Simulation summary

With ωB97M-V//ωB97X-D3(BJ), we obtain for Co(CH₂CHCH₂)(CO)₂ + CH₄ → CoH(CH₂CHCH₂)(CH₃)(CO)₂ (gas phase, oxidative addition) (remark: this method missed its lab check on transition metals' reaction enthalpies; a species has a lower, rearranged form; the path may end in a higher isomer of the product) a reaction enthalpy at 298 K of 106.2 kJ/mol, a Gibbs energy of reaction at 100 °C and 1 bar of 160.4 kJ/mol, a Gibbs energy of reaction at 200 °C and 1 bar of 174.9 kJ/mol, a Gibbs energy of reaction at 300 °C and 1 bar of 189.2 kJ/mol and a Gibbs energy of reaction at 400 °C and 1 bar of 203.2 kJ/mol.

Calculations on the reaction Al* + F* + SiBr4(g) → AlBr* + SiFBr3(g) at a top Al atom (originally bonded to 3 F and 3 O) on fluorinated (0001)-oriented alpha-phase Al₂O₃, fluorine areal density 10.2×10¹⁴ cm⁻² (on a reconstructed surface, cell area 1.37 nm²) with ωB97M-V//r²SCAN+rVV10 (remark: not checked against measurements; the surface has many rebuilt forms, and lower ones may exist) yield a reaction energy of the ligand's uptake of -0.60 eV.

Calculations on C substituting for O, with F added, near the a-SiO₂/a-InGaZnO₄ interface (depth in a-InGaZnO₄ = 1.7 Å, relative to interface 1) with hybrid DFT (HSE06) (remark: one site in one model; includes a wider rearrangement of the stack; the passivant doesn't stay bonded at the defect; an unsure charge correction; not checked against measurements) yield a binding energy (positive if bound) relative to a free F atom (charge +3 before and after) of 4.97 eV.

With optB88-vdW//rev-vdW-DF2, we obtain for SiCl₂F₂ adsorbed on the Co/Si-terminated CoSi₂(110) surface (remark: the same calculation in rev-vdW-DF2 missed its lab check on binding energies) a harmonic free energy of adsorption at 10 Pa (200 °C) of 0.76 eV, a harmonic free energy of adsorption at 10 Pa (300 °C) of 1.00 eV and a harmonic free energy of adsorption at 10 Pa (400 °C) of 1.23 eV.